Calculated properties

When a free-standing 2D crystal of SnGeSe3 (P21/c, No. 14) (1 monolayer) is calculated with HSE, the E_vac − E_CBM is 3.58 eV.